Crystal; Symmetry; System; Method; Result
Al1 As3 Ga1 In3 P2; Pm; uniaxial strain ∥ [001]: -2.4%; r²SCAN; "reciprocal of the direction-averaged inverse hole effective mass 0.170 m_0; ΔE vs. the undeformed cell 5.241 meV/atom; stress along the uniaxial loading direction (positive for tension) -2.784 GPa"
Bi1 O1 P1 S2; P4/nmm; -; LDA; V/N 17 Å³ per atom
antiperovskite Ca3SnO; Pm-3m; under 1 GPa pressure; mBEEF; calculated electronic band gap 0.3 eV
Ni1 Pd1; Cmcm; moments aligned ferromagnetically; r²SCAN; "density of electronic states g(E) within roughly 0.4 eV on either side of the Fermi level 1.277 states/eV per atom; spin polarization near EF -72.88 %; maximum spin magnetic moment on a single atom 0.893 Bohr magnetons"